compound; symmetry; system; method; remark; result
Si6C4SnGe; P1; +1% biaxial strain in the (001) plane; GGA-PBEsol; doubtful: it relaxed to a cell whose proportions differ from the given one's by over 8%; calculated band gap E_g 0.00 eV
ScBN2; P3m1; -; DFT-LDA; -; D(E) averaged from about 0.2 eV below to about 0.2 eV above E_F 0.120 states/eV per atom